Simulation summary

Within r²SCAN+SOC, Sc5AsS4 (space group Immm) is found to have an average DOS within approximately ±0.2 eV of the Fermi level of 0.460 states/eV per atom.
Within Stillinger-Weber (force field), Cd3HgSSe3 (space group P3m1) is found to have a c44 of 26.85 GPa, a Poisson's ratio (Voigt–Reuss–Hill average) of 0.277, a polycrystalline longitudinal elastic wave velocity vl of 3.929 km/s, a transverse elastic wave velocity in the polycrystal of 2.183 km/s and a Debye temperature from elastic constants of 241.2 K.
Co3Si2 (space group P4/mmm) was studied in r2SCAN meta-GGA, where its average DOS within approximately ±0.2 eV of the Fermi level equals 0.359 states/eV per atom and its largest local magnetic moment (spin contribution) equals 2.022 μ_B.
Os3O6Br5Cl (space group Fmm2) (uniaxial [100] strain of -1%) was studied in r²SCAN+D3(BJ), where its average volume per atom equals 20.4 Å³/atom.
LiScTi2O6 (space group R3) was studied in HSE06 hybrid DFT, where its me* equals 1.54 m_e.
Pb2SeS3 (space group Cmmm) was studied in DFT (PBEsol), where its average DOS within approximately ±0.4 eV of the Fermi level equals 0.064 states/eV per atom and its energy relative to the Fmm2 ordering equals -2.330 meV/atom.
ZrRhAl5 (space group P4/mmm) (-2.4% biaxial strain in the (100) plane) was studied in r2SCAN meta-GGA, where its average DOS within approximately ±0.2 eV of the Fermi level equals 0.294 states/eV per atom and its average in-plane stress (σxx + σyy)/2 (tensile > 0) equals -7.713 GPa.
Within PET-OMAD-S (machine-learned potential), Mg3ZnSTeSe2 (space group Amm2) is found to have an enthalpy of formation of -0.95 eV/atom.
zirconium trisulphide (space group Cmcm) (at p = 1.5 GPa) was studied in DFT-LDA, where its me* equals 0.70 m_e.
Fe2PtNiN (space group P4/mmm) (at p = 15 GPa) was studied in DFT (PBEsol), where its unit-cell edge length a equals 3.725 Å, its lattice parameter c equals 3.721 Å, its mass per unit volume equals 12.21 g/cm3, its average nearest-neighbor distance equals 2.016 Å, its shortest N–neighbor distance in the first coordination shell equals 1.860 Å and its maximum distance from N to its first-shell neighbors equals 1.862 Å.
SrPdS2O (space group Cmcm) was studied in DFT (PBEsol), where its enthalpy of formation equals -1.07 eV/atom.
Within PBEsol+DMFT, MoBO4 (space group I-4) (on the lattice of CrBO4) is found to have a highest long-lived on-site d-electron moment in the paramagnetic (PM) phase of 0.870 μ_B and a max. instantaneous d moment of 1.656 μ_B.